{"formula": "intermetallic ScMgSn", "sg": "I4/mmm, tetragonal", "xc": "DFT (r2SCAN)", "minimum Sc–Sn interatomic distance [Å]": 2.95, "shortest Mg–Mg distance [Å]": 3.00}
{"formula": "Hf4Ru5Ga", "sg": "P4/mmm", "xc": "DFT (r2SCAN)", "minimum Ru–Ga interatomic distance [Å]": 2.68, "minimum Hf–Ru interatomic distance [Å]": 2.74}
{"formula": "intermetallic Ag2In5", "sg": "I4/mmm, tetragonal", "xc": "DFT (r2SCAN)", "shortest Ag–Ag distance [Å]": 2.85, "minimum Ag–In interatomic distance [Å]": 2.97, "shortest In–In distance [Å]": 3.29}
{"formula": "BaSi2O2N2", "sg": "Cmc21", "xc": "DFT (r2SCAN)", "minimum Si–O interatomic distance [Å]": 1.61, "minimum Si–N interatomic distance [Å]": 1.74, "minimum Ba–O interatomic distance [Å]": 2.76}
{"formula": "intermetallic CoCu2", "sg": "Cmcm, orthorhombic", "xc": "DFT (r2SCAN)", "shortest Co–Co distance [Å]": 2.47, "shortest Cu–Cu distance [Å]": 2.49}
{"formula": "Ba2PO3N", "sg": "Pnma, orthorhombic", "xc": "DFT (r2SCAN)", "minimum P–N interatomic distance [Å]": 1.58, "minimum P–O interatomic distance [Å]": 1.58, "minimum Ba–O interatomic distance [Å]": 2.71}
{"formula": "intermetallic CoNi12Rh3", "sg": "P4/mmm, tetragonal", "xc": "DFT (r2SCAN)", "minimum Co–Ni interatomic distance [Å]": 2.45, "shortest Ni–Ni distance [Å]": 2.45, "minimum Ni–Rh interatomic distance [Å]": 2.53}
{"formula": "intermetallic Ba12RhAu6", "sg": "R-3, rhombohedral", "xc": "DFT (r2SCAN)", "minimum Ba–Rh interatomic distance [Å]": 3.02, "minimum Ba–Au interatomic distance [Å]": 3.21}